a-In$_{2}$O$_{3}$, In atom (bonded to 5 O at 2.06 to 2.20 Å), defect-free, quenched sample 3 by HSE06 on r2SCAN geometries (remark: such values missed their lab check, which had only other elements; a learned potential made the glass; the sign means little, as η is near 1) → C_Q(¹¹⁵In) 153 MHz